Calculated properties

binary-encounter-Bethe (BEB) theory on G0W0 levels//ωB97X-D3(BJ) run on gaseous Mo(tBu)F5, name: (tert-butyl)pentafluoromolybdenum (remark: not checked against measurements) finished: peak total electron-impact ionization cross section = 20.9 Å², electron energy at the peak of the ionization cross section = 95 eV
DFT-HSE06 run on m-HfO2, W–Ca defect pair (W_Hf–Ca_Hf), charge +1, spin 1/2, about C1 symmetry, nucleus: O with 2 Hf at 2.09 to 2.22 Å and 1 Ca at 2.27 Å, with the most spin (remark: this charge is never the stable one) finished: net p spin on the atom (in its PAW sphere) = 0.667 electrons
HSEsol run on HfSiO4 (space group I41/amd), Al on Si's site next to Ti on Hf's site, in its lowest form at each charge (remark: the supercell may bias an open shell's anisotropy; not checked against measurements) finished: slope of the formation energy with tensile biaxial strain in the (001) plane (charge 0) = 111 meV/%, slope of the formation energy with tensile strain under uniaxial stress along [100] (charge 0, minimum over orientations) = 22 meV/%, slope of the formation energy with tensile strain under uniaxial stress along [100] (charge 0, maximum over orientations) = 83 meV/%
DD-r2SCAN run on diamond cubic Si, C–Bi defect pair (C_Si–Bi_Si), overall spin moment 1 μB when the defect charge is 0, 0 μB when it is -1 finished: mass-weighted displacement ΔQ between the charge states (0/-1) = 1.26 amu^½ Å, largest displacement of an atom between the charge states (0/-1) = 0.22 Å
PBEsol (partly with r2SCAN force constants) + T-matrix and Boltzmann transport run on beta-Si3N4, K on the Si site (K_Si), q = -3, K relaxed off-site to a vacancy–interstitial-like geometry, no electron–phonon scattering, isotropic average (remark: the same calculation in r2SCAN missed its lab check on dopants that give free carriers; the defect's scattering is probably a little low; rough, as it's largely extrapolated to long waves; this method makes the pure crystal's conductivity far too high; rough, as a distortion around the defect is nearly unstable) finished: lattice thermal conductivity at 300 K (1e21 defects/cm³) = 22.7 W/(m K)
harmonic transition-state theory on optB88-vdW//rev-vdW-DF2 run on reaction Co(acac)3* → Co(CH3C(O)CHC(CH2)O)(acac)2* + H* on Si-terminated CoSi2(111) precovered with 4.0 I per nm², 1.49 nm² cell, acac: acetylacetonate (remark: the same calculation in rev-vdW-DF2 missed its lab check on clean surfaces' barriers; may be too fast, as any rise to the separated fragments isn't counted) finished: log10 of the forward rate constant in s⁻¹ (200 °C) = -4.0, log10 of the forward rate constant in s⁻¹ (300 °C) = -1.1, log10 of the forward rate constant in s⁻¹ (400 °C) = 0.9, log10 of the reaction probability per collision from the gas (300 °C, if the layer doesn't block it) = -8.9
r2SCAN+rVV10 run on a free-standing (111) film of 6 cation layers cut from monoclinic (P21/c) ZrO2, bare, doped with 1 Si for Zr per 49 Å² cell, dopants in the outermost cation layer (remark: this method missed its lab check) finished: segregation energy from the film's middle (negative if favorable) = -1.670 eV per Si
r2SCAN on HSE06 geometries run on B1 MgO, Ga–Ga defect pair (Ga_Mg–Ga_Mg), charge +1, spin 1/2, about C2v symmetry, nucleus: O with 1 Ga at 2.07 Å and 5 Mg at 2.09 to 2.13 Å, 2.07 Å from the atom with the most spin, mean of 2 alike (remark: this charge is never the stable one) finished: quadrupole coupling eQVzz/h of ¹⁷O = -1.76 MHz, net spin on the atom (in its Voronoi cell) = 0.066 electrons
DFT-r2SCAN run on Re at the coincidence interface of Cu(111) with Ta-terminated WC-type TaN(0001), one solute atom per 0.66 nm², matched at 4:3 surface cells, rotated by 30°, TaN strained by -0.6% and -0.6% (remark: not checked against measurements; an idealized interface, with no sites tried inside the TaN; the host has moments that may be an artifact; the conductor would break within itself first) finished: free-surface segregation energy from a substitutional site in bulk Cu (negative if bound) (solute on the TaN fracture surface) = -1.05 eV
r2SCAN+rVV10 run on (10-10) face of GaN with no preadsorbed species, etch step CCl4(g) → CCl3 (on 2 Ga) + Cl (on 1 Ga), where the CCl3 is held only through its Cl, with no bond from its C to the surface (CCl4 breaking its C-Cl bond), 0.99 nm² slab model (remark: a structure isn't fully relaxed) finished: zero-point correction to the activation barrier (from the adsorbed state) = -0.01 eV, zero-point correction to the transition-state energy (relative to the separated reactants) = 0.01 eV
HSE06 on r2SCAN geometries run on amorphous Ga2O3, H atom (neighbours Ga at 1.66 Å (which has 4 O), Ga at 1.89 Å (4 O); nearest O at 2.37 and 2.38 Å) at interstitial H (charge -1; as H on metal; nearest metals Ga at 1.7 Å, Ga at 1.9 Å, Ga at 2.8 Å, Ga at 3.2 Å and Ga at 3.3 Å) (remark: such values missed their lab check, which had only other elements; a learned potential made the glass; usually not the lowest form at this charge) finished: quadrupole coupling C_Q of ²H = 0.043 MHz, field-gradient asymmetry η = 0.70
r2SCAN+rVV10 run on a-Ta2O5 (4.7 OH/nm²), etch step *Ta + *OH + HCl(g) + H2O(g) → *Ta-Cl + H2O(g) + H2O(g) (HCl turning OH into H2O, with H2O as the proton's relay), site Ta initially bonded to O at 1.90, 1.90, 1.90, 2.04, 2.09 and 2.10 Å, 1.27 nm² cell (remark: not checked against measurements; one patch of a glass that a learned potential made; the surface is metastable, as it has a lower form) finished: co-adsorption energy of both molecules before reaction (negative if bound) = -1.24 eV, reaction energy (from the separated reactants to the separated products) = 0.77 eV, reaction energy (from the separated reactants to the separated products, at the best site found) = -0.42 eV, reaction energy (from the separated reactants to the adsorbed products, before desorption) = -1.21 eV
rev-vdW-DF2 run on surface-mediated loss of the CH3CH(CH3)O ligand, Ti(CH3CH(CH3)O)* → Ti* + CH3CH(CH3)O*, on Si/Ti-terminated Ti5Si3(0001) (remark: this method puts whole depositions too far uphill; the program warned about an electronic state) finished: reaction energy (each species adsorbed separately) = -0.49 eV
DFT-r2SCAN run on non-crystalline In–Ga–Zn oxide with [In]:[Ga]:[Zn] = 2:3:1, In atom (neighbours O at 2.09, 2.10, 2.11 and 2.25 Å; nearest metal Ga at 3.24 Å; 2.02 Å from the defect) with the most spin in its sphere at an O vacancy with one H 3.0 Å away (charge 0; as H on metal; the missing O was bonded to 2 In, 1 Ga and 1 Zn; the metals nearest to the vacant site are In at 1.9 Å, In at 2.0 Å, In at 2.6 Å, In at 2.9 Å and In at 3.4 Å) (remark: a learned potential made the glass; the structure isn't a minimum in HSE06; this form is never the stable one in HSE06) finished: net s spin on the atom (in its PAW sphere) = 0.063 electrons, net p spin on the atom (in its PAW sphere) = 0.036 electrons, net d spin on the atom (in its PAW sphere) = 0.014 electrons
ωB97M-V/C-PCM//B3LYP-D4 run on wet-etch step in which aqueous OH⁻ with N(CH3)4⁺ cleaves the Ge-Ge bond of Ge(GeH3)3-GeH3 (cluster model of Ge), reactants plus 3 explicit H2O, preformed etchant complex conc. 1 M, direct non-adduct route (remark: this method missed its lab check) finished: Gibbs energy of the reactant complex relative to the separated reactants (25 °C) = 39.9 kJ/mol, Gibbs energy of the intermediate relative to the separated reactants (with the bond broken and a new group on the center, 25 °C) = 85.5 kJ/mol, Gibbs energy of the second transition state relative to the separated reactants (H transfer, 25 °C) = 106.9 kJ/mol, Gibbs energy of the product complex relative to the separated reactants (25 °C) = 44.9 kJ/mol
r2SCAN on HSE06 geometries run on monoclinic ZrO2 (space group P21/c), Ge on Zr's site next to a vacancy of O, charge +1, spin 1/2, on the O site with 3 Zr at a mean 2.09 Å, about C1 symmetry, nucleus: O with 1 Ge at 2.09 Å and 3 Zr at 2.15 to 2.29 Å, 2.09 Å from the atom with the most spin (remark: this charge is never the stable one; in a test radical the isotropic part was over 25% off the all-electron value) finished: isotropic ¹⁷O hyperfine coupling a = -77.2 MHz, axial ¹⁷O hyperfine coupling b (A∥ = a + 2b) = -15.8 MHz
DFT-HSE06 run on oxygen interstitial close to the SiO2/Si3N4 interface, 1.5 Å from interface 2 in a-Si3N4, bonded to 3 Si for q = +2 and to 2 Si for q = -2 (remark: one site in one model; a metastable level; the defect moves or rebonds away from this site; its depth differs with its charge; this method missed its lab check) finished: transition level above valence band of amorphous Si3N4 (0/-1) = 2.35 eV, transition level below conduction band of amorphous Si3N4 (0/-1) = 2.10 eV, transition level above valence band of amorphous SiO2 (0/-1) = 4.68 eV, transition level below conduction band of amorphous SiO2 (0/-1) = 2.79 eV, transition level above valence band of amorphous Si3N4 (-1/-2) = 1.65 eV, transition level below conduction band of amorphous Si3N4 (-1/-2) = 2.80 eV
DFT-r2SCAN run on non-crystalline In–Ga–Zn oxide with [In]:[Ga]:[Zn] = 5:1:6, O atom (neighbours In at 2.03 Å (which has 5 O), In at 2.08 Å (3 O), In at 2.09 Å (5 O); 2.55 Å from the defect) at an O vacancy (charge 0; the missing O was bonded to 3 In; nearest metals In at 1.5 Å, In at 2.2 Å, In at 2.6 Å, In at 3.5 Å and Zn at 3.5 Å) (remark: such values missed their lab check; a learned potential made the glass; includes a lasting rearrangement of the glass) finished: quadrupole coupling C_Q of ¹⁷O = 6.10 MHz, field-gradient asymmetry η = 0.40
DFT-r2SCAN run on lead-doped SiGe (F-43m) with a dopant concentration of 3.7×10²⁰ atoms/cm³ (1.56% of the germanium replaced), neutral dopants arranged periodically in an ordered alloy, fixed undoped r2SCAN cell, without spin-orbit interaction (remark: not checked against measurements) finished: energy of the conduction valley at L relative to the band edge (undoped host) = 0.421 eV, change on doping in the energy of the conduction valley at L relative to the band edge = -0.007 eV
rev-vdW-DF2 run on the reaction CH3CH* → CH2CH* + H* on Al-terminated Ni2Al3(10-11) finished: C-H distance in the transition state (breaking bond) = 1.77 Å, magnitude of the transition state's imaginary frequency (rigid slab) = 656 cm-1, net Bader charge on the adsorbate in the transition state = -1.55 e, zero-point correction to the forward barrier = -0.16 eV
r2SCAN with semicore states run on non-crystalline In–Ga–Zn oxide with [In]:[Ga]:[Zn] = 1:2:1, O atom (bonded to 2 In, 1 Ga and 1 Zn at 1.99 to 2.23 Å), quenched sample no. 5, free of defects (remark: such values missed their lab check; a learned potential made the glass) finished: quadrupole coupling C_Q of ¹⁷O = 4.96 MHz
DFT-HSE06 run on h-BN (space group P63/mmc), B on N's site next to C on N's site, at the measured lattice, charge 0, spin 1/2, about C1 symmetry, nucleus: B with 2 N at 1.42 Å and 1 B at 1.60 Å, 1.6 Å from the atom with the most spin (remark: in a test radical the isotropic part was over 25% off the all-electron value) finished: isotropic ¹¹B hyperfine coupling a = 4.90 MHz, axial ¹¹B hyperfine coupling b (A∥ = a + 2b) = 5.87 MHz
RPBE//r2SCAN+rVV10 run on otherwise clean silicon(001)-2×1 with one phosphorus atom in the nearest like top site not bonded to the site, reaction SiH2Cl* → SiH2* + Cl* (decomposition of an adsorbed fragment; the group's Cl moves to a surface Si atom that is three or more bonds from its site, and its Si atom bonds to a surface Si atom that is two bonds from its site) at the two atoms of one dimer (Si-SiH2Cl and Si-Cl), lateral cell area of 2.36 nm² (remark: not checked against measurements; a state with two lone dangling bonds may have a lower, spin-polarized form; its electronic state is in doubt; the reference surface relaxed to a lower form) finished: reaction energy = -0.25 eV
harmonic transition-state theory on RPBE//rev-vdW-DF2 run on the reaction Al(CH3)3I* + Cu* → Al(CH3)2I* + Cu(CH3)* on Cu(111) (remark: the path may rise further; only an estimate, as no saddle converged) finished: log10 of the backward rate constant in s⁻¹ (300 °C, per site at unit coverages) = 2.2
DFT-r2SCAN run on cubic In2O3, Mn on the In site (Mn_In), on In bonded to 6 O at 2.18 Å on average, magnetization 3 μB per cell at charge +1 and 4 μB per cell at charge 0, not the lowest-energy form at charge 0 (remark: one charge would lose its carrier to a band; such energies were too low in their lab check) finished: vertical photoionization energy (electron release from charge 0) = 0.98 eV
r2SCAN with HSE06 band edges run on B4C (space group No. 8), Te on the C site (Te_C), Wyckoff 2a site with 6 B neighbours, mean distance 1.74 Å, chemical potentials set to the elemental phases (remark: not converged with the cell's size; an unsure finite-size correction; not checked against measurements) finished: formation energy with Fermi level in mid gap = 8.37 eV, most stable charge with Fermi level in mid gap = 2 e
PBEsol on HSE06 geometries run on 4H-SiC, interstitial Mo (Mo_i), 4H polytype, charge +1, spin 1/2, about C3v symmetry, nucleus: C with 4 Si at 1.88 Å, 5.08 Å from the atom with the most spin, mean of 3 alike finished: isotropic ¹³C hyperfine coupling a = 5.45 MHz, axial ¹³C hyperfine coupling b (A∥ = a + 2b) = 0.74 MHz, net spin on the atom (in its Voronoi cell) = 0.007 electrons
r2SCAN+rVV10 run on bare C54-TiSi2(001), surface Ti atom (bonded to 8 Si, and to C of the adsorbate; 0.1 Å above the adsorbate-free surface's top heavy atom) beside intact adsorbed BMe3, coverage 0.64 per nm² (remark: the thin slab distorts; the surface is metastable, as it has a lower form; a bond of the surface opens) finished: shortest bond length Ti-Si = 2.58 Å, longest bond length Ti-Si = 2.83 Å, bond length Ti-C (to the adsorbate) = 2.45 Å
DFT-r2SCAN run on amorphous Si3N4 with one added Ta atom, charge state q = +2, lowest-energy site per supercell, averaged over supercells (remark: this method missed its lab check; a learned potential made the glass; the guest binds to a flaw of the glass in some cells) finished: distance from Ta to its nearest atom = 2.00 Å
DFT-PBEsol run on uncharged 180° domain wall in an SnS-type monolayer of Pb2STe (Pb and S above, Pb and Te below), started on a row with a lower metal, two walls per 6 cells (remark: not checked against measurements; the wall may be at a saddle, and functionals differ widely) finished: wall energy (negative if stripes are preferred) = 15.00 meV/Å, peak polar displacement between the walls as a share of the uniform layer's = 1.01
BEEF-vdW on rev-vdW-DF2 geometries run on bare Ag(111), ordered monolayer of the carboxylic acid C12H25NO2 (R-COOH → RCOO* + ½ H2, R = 11-aminoundecyl), 5.56 molecules per nm², 2 per cell (remark: not checked against measurements) finished: reaction energy per molecule (from the uncoated surface and the gas, negative if favourable) = -0.61 eV, work function of the uncoated surface = 4.65 eV
ωB97M-V//r2SCAN+rVV10 run on fluorinated bixbyite Y2O3(111), with 3.1 F per nm², reaction Y* + 3 F* + 2 CH3OH(g) → Y vacancy + YF(OCH3)2(g) + 2 HF(g) at a top Y atom (originally bonded to 3 O and 3 F), 1.94 nm² cell (remark: r2SCAN+rVV10 missed its lab check on which materials etch) finished: overall reaction energy per atom removed = 10.13 eV